Calculated properties

[PET-OMat-S (machine-learned potential)] CdHgSn2S4 (P3m1, trigonal) (remark: doubtful: it relaxed to a cell whose proportions differ from the given one's by over 8%): volume per atom = 28.5 Å³ per atom
[DFT (r2SCAN)] ordered WGe0.5Si1.5 (Pm, monoclinic), uniaxial [001] strain of +1.5%: volume per atom = 14.0 Å³ per atom